Simulation summary

formula; system; method; remark; result
Co/Si-terminated CoSi2(110) with adsorbed SiHI2; -; rev-vdW-DF2; some starts fell apart, so it may be short-lived; "net atoms-in-molecules (AIM) charge of the adsorbate -0.04 e; Δφ on adsorption at 1.21 nm² per adsorbate -0.10 eV; highest harmonic wavenumber of the adsorbate 2080 cm⁻¹"
H2O2 adsorbate on non-crystalline InGaZnO4 with an areal density of 6.9 OH groups per nm²; 0.86 intact molecules per nm²; r²SCAN+rVV10; "one small patch, and a learned potential made the glass; the surface is metastable, as it has a lower form"; "net QTAIM charge of the adsorbate -0.08 e; change in vacuum level on adsorption -0.06 eV"
NEt3 adsorbed on bare TiN(100); 0.86 intact molecules per nm²; r²SCAN+rVV10; -; "net QTAIM charge of the adsorbate -0.06 e; work function change upon adsorption -0.68 eV"
SiBr2I adsorbate on the silicon-terminated (111) face of TiSi2 in the C54 structure; -; rev-vdW-DF2; -; "net atoms-in-molecules (AIM) charge of the adsorbate -0.50 e; Δφ on adsorption at 1.36 nm² per adsorbate 0.49 eV; highest harmonic wavenumber of the adsorbate 364 cm⁻¹"